Calculated properties

With RPBE//r2SCAN+rVV10, we obtain for the reaction OH* + EtSH → SEt* + H2O (surface group's replacement) on hydroxylated α-Al2O3(0001) with 15.3 bridging OH/nm² (1.37 nm² slab cell) (remark: not checked against measurements; a lower path may exist; the path ends above the lowest product, and the step's own rise may be far lower; the product isn't quite the equation's) an energetic span δE, max(Ej − Ei) with state j after state i, desorption included of 2.79 eV.

With RPBE on rescaled rev-vdW-DF2 geometries, we obtain for inward diffusion of B at the Si/Ti-terminated TiSi(210) surface (axes b < c < a, 1.0 B atoms/nm², from its most stable site up to 2.15 Å deep to that 2.15 to 4.3 Å deep) (remark: not checked against measurements; run without spin, though it may be magnetic; a host atom moved far off its site) an overall activation barrier Ea (not ZPE-corrected) of 2.75 eV.

Calculations on H diffusion toward the bulk at the Al-terminated Al3Ti(110) surface (most weakly bound H adatom at a coverage of 10.0 atoms/nm² (7 per cell), the rest remaining adsorbed, from its most stable surface site to its most stable subsurface site within 2.15 Å of the surface) with BEEF-vdW on rescaled rev-vdW-DF2 geometries (remark: not checked against measurements) yield an overall activation barrier Ea (not ZPE-corrected) of 0.48 eV.

With r2SCAN+rVV10 on rescaled rev-vdW-DF2 geometries, we obtain for inward diffusion of P at the Al/Sc-terminated Al3Sc(111) surface (1.1 P atoms/nm², from its most stable site on the surface to that up to 2.15 Å deep) (remark: not checked against measurements; the saddle leads to a state with a displaced host atom) an overall activation barrier Ea (not ZPE-corrected) of 1.92 eV.

With rev-vdW-DF2, we obtain for inward diffusion of S at the Si-terminated ZrSi2(021) surface (axes c < a < b, 1.6 S atoms/nm², from its most stable site on the surface to that up to 2.58 Å deep) (remark: not checked against measurements) an overall activation barrier Ea (not ZPE-corrected) of 4.72 eV, a zero-point vibrational energy (ZPVE) correction to the barrier height of -0.01 eV and a pre-exp. factor (300 °C) of 3.9e+12 s⁻¹.

With BEEF-vdW on rescaled rev-vdW-DF2 geometries, we obtain for B in-diffusion at C49-TiSi2(021) with Si termination (axes a < c < b, 1.2 B atoms/nm², from its most stable site on the surface to that up to 2.37 Å deep) (remark: not checked against measurements; the real surface would probably be partly covered by its own adatoms; the saddle leads to a state with a displaced host atom) an overall activation barrier Ea (not ZPE-corrected) of 1.46 eV.

With rev-vdW-DF2, we obtain for nitrogen diffusion from below toward the W(110) surface (weakest-bound of 6 N adatoms per supercell (10.5 atoms/nm²), from its preferred site 2.15 to 4.3 Å below the surface to its preferred subsurface site in the top 2.15 Å, others still adsorbed) (remark: not checked against measurements) an overall activation barrier Ea (not ZPE-corrected) of 1.24 eV, a zero-point vibrational energy (ZPVE) correction to the barrier height of -0.02 eV and a pre-exp. factor (300 °C) of 6.8e+12 s⁻¹.

Calculations on the etch step (*O)3Si(OSi(CH3)3) + HF(g) + H2O(g) → (*O)2SiF(OSi(CH3)3) + *OH + H2O(g) (HF breaking the Si-O back bond, with H2O as the proton's relay) on trimethylsilylated amorphous SiO2 (2.1 OSi(CH3)3 nm⁻², 2.1 OH nm⁻²) (Si site with initial Si-O bond lengths of 1.59, 1.61, 1.65 and 1.65 Å, cleavage of the 1.61 Å bond, 1.45 nm² surface cell) with RPBE//r2SCAN+rVV10 (remark: r2SCAN+rVV10 missed its lab check on barriers; a better way to the gas may need less; one patch of a glass that a learned potential made; one site of one small amorphous model; the saddle covers only part of the step) yield a maximum energy increase from any state to any later state along the reaction path, counting desorption of 1.55 eV.

With HSE06-D3(BJ)//r2SCAN+rVV10 with a CCSD(T) cluster correction, we obtain for the etch step (*Ge)GeF3 + H(g) → *Ge• + GeHF3(g) (H• breaking the last Ge-Ge back bond) on mono-H-terminated Ge(111), one H per top-layer Ge (lateral cell area of 1.25 nm²) (remark: this method missed its lab check on barriers; no saddle was found; semilocal DFT tends to lower or remove radicals' barriers) a highest overall barrier between any state and a later state, with the desorption step counted of 0.26 eV.

Calculations on the etch step *PdF + *F → PdF2(g) (the Pd is an adatom, and takes F from the terrace) on Pd(111) bearing 1.0 terrace F per nm² (lateral cell area of 1.05 nm²) with r2SCAN+rVV10 (remark: not checked against measurements; r2SCAN+rVV10's magnetism here may be an artefact; the open-shell product is less sure; the saddle may be that of another motion) yield a highest overall barrier between any state and a later state, with the desorption step counted of 3.54 eV.

With rev-vdW-DF2//r2SCAN+rVV10, we obtain for the ligand transfer F* + Al(C2H5)3 → C2H5* + AlF(C2H5)2, which hands C2H5 to a top Zr atom (originally bonded to 6 F) on β-ZrF4(-111) (1.80 nm² cell) (remark: r2SCAN+rVV10 missed its lab check on barriers; a higher saddle may lie on the way; a lower path may exist; a more strongly bound state lies off this path) a highest overall barrier between any state and a later state, with the desorption step counted of 0.95 eV.

Calculations on F diffusion toward the bulk at the Si-terminated PtSi(011) surface (axis order b < a < c, weakest-bound atom of the adsorbed F layer, 5.1 nm⁻² or 4 per cell, with the others on the surface, most stable site (depth ≤ 2.37 Å) to most stable site (depth 2.37–4.73 Å)) with BEEF-vdW on rescaled rev-vdW-DF2 geometries (remark: not checked against measurements) yield an overall activation barrier Ea (not ZPE-corrected) of 1.87 eV.